Calculated properties

1. CeRhGa [Pnma]: r²SCAN density of states at the Fermi energy 1.29 per eV per atom
2. Ir1 Pt1 Sc2 [No. 123]: r²SCAN density of states at the Fermi energy 0.41 per eV per atom
3. Ti1 Zr5 [No. 189]: r²SCAN density of states at the Fermi energy 0.61 per eV per atom
4. Al2 Au4 Ca3 [No. 12]: r²SCAN density of states at the Fermi energy 0.50 per eV per atom